[r²SCAN] BaRuZnP [P4/nmm], (100) surface, 5.9 Å film: calculated E_gap = 0.0 eV
[HSE06] MgNi4As2 [P4_2/mnm]: calculated E_gap = 0.0 eV
[vdW-DF-C09] RhPt2Al4 [C2/m]: calculated E_gap = 0.0 eV
[LDA] IrSF [P3m1]: calculated E_gap = 1.1 eV